Simulation summary

formula	symmetry	system	functional	remark	result
AgSbO2	C2/c	on the lattice of NaSbO2	r²SCAN+D4	-	calculated band gap 1.31 eV
Ta3N	P-6m2	-	DFT (r2SCAN)	-	density of states N(E) averaged over approximately E_F ± 0.2 eV 0.737 states/eV per atom; Fermi velocity averaged over the Fermi surface 3.816 10⁵ m/s
IOTl3	Pm-3m	-	DFT (LDA)	-	atomic volume 27.6 Å^3/atom
Cs3AgMoWO8	P3m1	-	DFT (LDA)	-	calculated lowest direct band-gap energy E_dir 3.498 eV
GaMgPd2	P4/mmm	-	DFT (LDA)	-	atomic volume 14.3 Å^3/atom
ordered Sr0.25Ca0.75S	P4/mmm	-	DFT (PBEsol)	-	bulk modulus B 59 GPa
Hf3ZrN2S2	P3m1	on the lattice of Hf3ZrC2S2	HISS	-	calculated band gap 0.00 eV
BeCd3SeTe3	Cm	cell parameters taken from BeZn3SeTe3	DFT (PBEsol)	doubtful	orientationally averaged electronic relative permittivity ε_r,∞ 8.957; long-wavelength index of refraction (isotropic average) 2.993
LiSrRhF6	P312	-	PET-MAD-S 1.6 (machine-learned potential)	-	bulk modulus B 60 GPa
full-Heusler TaFe2Al	Fm-3m	at 16 GPa	DFT (r2SCAN)	-	a-axis length 5.752 angstrom; ρ 11.15 g/cm³; ⟨d_NN⟩ 2.491 angstrom; d_min(Fe–first shell) 2.491 angstrom; longest Fe–X distance (X = first-shell neighbor) 2.491 angstrom; relative volume change -5.722 %
orthorhombic CaO3Zr	-	-	r²SCAN+D3(BJ)-ATM	without LO-TO splitting	highest phonon wavenumber at q = 0 (without LO–TO splitting) 775 cm-1
ordered In0.8Al0.2As	R3m	-	r²SCAN+rVV10+SOC	-	orientationally averaged effective hole mass (harmonic average) 0.070 m₀